compound; symmetry; system; method; result
SnTiSe4; -; point defect Sb_Sn in a sheet, with 25% antimony; RPBE; DOS within ~0.4 eV of EF 0.259 states/eV per atom
In3AlSe4; No. 1; sheet, thickness of 2 layers; r²SCAN+D3(BJ); "average nearest-neighbor distance 2.539 angstrom; thickness t measured between outermost atomic centres 8.334 angstrom; average interlayer spacing 5.032 angstrom"